First-principles data

Ga2NSc6 [Fm-3m] / PBEsol / Poisson's ratio (Hill average): 0.220 / longitudinal speed of sound in a polycrystal: 6.185 km/s / transverse speed of sound in a polycrystal: 3.704 km/s / elastic Debye temperature: 463.7 K
FeMoV2 [Fm-3m] / r2SCAN / Poisson's ratio (Hill average): 0.289 / longitudinal speed of sound in a polycrystal: 7.001 km/s / transverse speed of sound in a polycrystal: 3.816 km/s / elastic Debye temperature: 541.0 K
AlCa2O6Sb [Fm-3m] / PBEsol / Poisson's ratio (Hill average): 0.249 / longitudinal speed of sound in a polycrystal: 8.168 km/s / transverse speed of sound in a polycrystal: 4.725 km/s / elastic Debye temperature: 697.3 K
AlN2Zr7 [Fm-3m] / r2SCAN / Poisson's ratio (Hill average): 0.311 / longitudinal speed of sound in a polycrystal: 6.046 km/s / transverse speed of sound in a polycrystal: 3.169 km/s / elastic Debye temperature: 399.4 K
B12Ta [Fm-3m] / r2SCAN / Poisson's ratio (Hill average): 0.204 / longitudinal speed of sound in a polycrystal: 9.700 km/s / transverse speed of sound in a polycrystal: 5.912 km/s / elastic Debye temperature: 990.5 K
AlCl6Cs2Tl [Fm-3m] / r2SCAN / Poisson's ratio (Hill average): 0.322 / longitudinal speed of sound in a polycrystal: 3.072 km/s / transverse speed of sound in a polycrystal: 1.575 km/s / elastic Debye temperature: 167.1 K
ordered SnAs0.25P0.75 [Pm-3m] / r2SCAN / Poisson's ratio (Hill average): 0.287 / longitudinal speed of sound in a polycrystal: 4.681 km/s / transverse speed of sound in a polycrystal: 2.560 km/s / elastic Debye temperature: 303.3 K
cubic Laves phase lanthanum dialuminide / vdW-DF / Poisson's ratio (Hill average): 0.211 / longitudinal speed of sound in a polycrystal: 4.983 km/s / transverse speed of sound in a polycrystal: 3.015 km/s / elastic Debye temperature: 345.6 K; vs experiment: Debye temperature 331 K (calorimetric)
La3Se4 [R-3m] / r2SCAN+rVV10 (remark: doubtful) / Poisson's ratio (Hill average): 0.320
CsVN2 [Fd-3m] / B3LYP / Poisson's ratio (Hill average): 0.306 / longitudinal speed of sound in a polycrystal: 6.118 km/s / transverse speed of sound in a polycrystal: 3.235 km/s / elastic Debye temperature: 408.1 K
Cl6Cs2KMo [Fm-3m] / HSE06 / Poisson's ratio (Hill average): 0.301 / longitudinal speed of sound in a polycrystal: 3.072 km/s / transverse speed of sound in a polycrystal: 1.640 km/s / elastic Debye temperature: 170.9 K
BaNaSbZn [F-43m], keeping the NaBaHgSb lattice / HSE06 / Poisson's ratio (Hill average): 0.293 / longitudinal speed of sound in a polycrystal: 2.865 km/s / transverse speed of sound in a polycrystal: 1.550 km/s / elastic Debye temperature: 160.8 K
B2 TiRu [Pm-3m] / HISS / Poisson's ratio (Hill average): 0.254 / longitudinal speed of sound in a polycrystal: 7.231 km/s / transverse speed of sound in a polycrystal: 4.155 km/s / elastic Debye temperature: 567.9 K
NbOs3 [Pm-3m] / optB88-vdW / Poisson's ratio (Hill average): 0.282 / longitudinal speed of sound in a polycrystal: 5.515 km/s / transverse speed of sound in a polycrystal: 3.037 km/s / elastic Debye temperature: 407.6 K
CaCl6In [Fm-3m] / r2SCAN / Poisson's ratio (Hill average): 0.359
CoSbU [F-43m] / PBEsol (remark: doubtful) / Poisson's ratio (Hill average): 0.325 / longitudinal speed of sound in a polycrystal: 4.208 km/s
AuPd4Sc [F-43m] / r2SCAN / Poisson's ratio (Hill average): 0.333 / longitudinal speed of sound in a polycrystal: 4.622 km/s / transverse speed of sound in a polycrystal: 2.315 km/s / elastic Debye temperature: 303.1 K
AlC4LiN4 [P-43m] / WC / Poisson's ratio (Hill average): 0.445 / longitudinal speed of sound in a polycrystal: 5.197 km/s / transverse speed of sound in a polycrystal: 1.638 km/s / elastic Debye temperature: 200.2 K
HfO2 (hafnium oxide) [Fm-3m], keeping the NpO2 lattice / r2SCAN / Poisson's ratio (Hill average): 0.282; vs experiment: unstrained HfO2 (phase not stated): Poisson's ratio 0.2
ordered V3Sn0.5Ge0.5 [Pm-3] / r2SCAN / Poisson's ratio (Hill average): 0.469 / longitudinal speed of sound in a polycrystal: 5.224 km/s / transverse speed of sound in a polycrystal: 1.259 km/s / elastic Debye temperature: 176.9 K
MoPtTi2 [P4/mmm] / optB88-vdW / Poisson's ratio (Hill average): 0.396 / longitudinal speed of sound in a polycrystal: 4.904 km/s / transverse speed of sound in a polycrystal: 2.038 km/s / elastic Debye temperature: 273.6 K
Ba2ZrTaO6 [Fm-3m] / r2SCAN / Poisson's ratio (Hill average): 0.272 / longitudinal speed of sound in a polycrystal: 6.381 km/s / transverse speed of sound in a polycrystal: 3.574 km/s / elastic Debye temperature: 488.1 K
Ir2Ta [Fd-3m] / HSE06 / Poisson's ratio (Hill average): 0.326 / longitudinal speed of sound in a polycrystal: 5.026 km/s / transverse speed of sound in a polycrystal: 2.553 km/s / elastic Debye temperature: 340.3 K
Cs2TlCrF6 [Fm-3m] / r2SCAN / Poisson's ratio (Hill average): 0.327 / longitudinal speed of sound in a polycrystal: 3.401 km/s / transverse speed of sound in a polycrystal: 1.725 km/s / elastic Debye temperature: 214.7 K
FeNb6Ru [Pm-3] / BEEF-vdW / Poisson's ratio (Hill average): 0.338 / longitudinal speed of sound in a polycrystal: 5.772 km/s / transverse speed of sound in a polycrystal: 2.855 km/s / elastic Debye temperature: 372.6 K
Ba2IrNbO6 [Fm-3m] / PBEsol / Poisson's ratio (Hill average): 0.295 / longitudinal speed of sound in a polycrystal: 6.144 km/s / transverse speed of sound in a polycrystal: 3.315 km/s / elastic Debye temperature: 467.0 K
CoRhTa4 [F-43m] / r2SCAN (remark: not the ground state; doubtful) / Poisson's ratio (Hill average): 0.325 / longitudinal speed of sound in a polycrystal: 4.364 km/s / transverse speed of sound in a polycrystal: 2.224 km/s / elastic Debye temperature: 288.4 K
PdP2 (palladium diphosphide) [Pa-3] / r2SCAN / Poisson's ratio (Hill average): 0.232 / longitudinal speed of sound in a polycrystal: 6.947 km/s / transverse speed of sound in a polycrystal: 4.102 km/s / elastic Debye temperature: 539.8 K
GeZr3 [Pm-3n] / PBEsol / Poisson's ratio (Hill average): 0.326 / longitudinal speed of sound in a polycrystal: 4.906 km/s / transverse speed of sound in a polycrystal: 2.492 km/s / elastic Debye temperature: 307.4 K
TiSb [P213], on the lattice of ZrSb / PBEsol / Poisson's ratio (Hill average): 0.229 / longitudinal speed of sound in a polycrystal: 4.024 km/s / transverse speed of sound in a polycrystal: 2.385 km/s / elastic Debye temperature: 280.3 K
rock-salt barium oxide / PBEsol / Poisson's ratio (Hill average): 0.288 / longitudinal speed of sound in a polycrystal: 4.613 km/s / transverse speed of sound in a polycrystal: 2.516 km/s / elastic Debye temperature: 303.1 K; vs experiment: Poisson's ratio 0.256 (rock salt, single crystal, 298 K, Hill average from single-crystal constants, ultrasonic pulse), longitudinal speed of sound 4.528 km/s (rock salt, 296 K, adiabatic, Hill average of single-crystal constants, ultrasonic pulse), transverse speed of sound 2.43 km/s (rock salt, 298 K, adiabatic, Hill average of single-crystal constants, ultrasonic pulse), Debye temperature 291.6 K (rock salt, 298 K, from elastic constants, Hill average of single-crystal constants)
O3SrTl [Pm-3m], keeping the BaTlO3 lattice / PBEsol / Poisson's ratio (Hill average): 0.292 / longitudinal speed of sound in a polycrystal: 4.438 km/s / transverse speed of sound in a polycrystal: 2.407 km/s / elastic Debye temperature: 319.9 K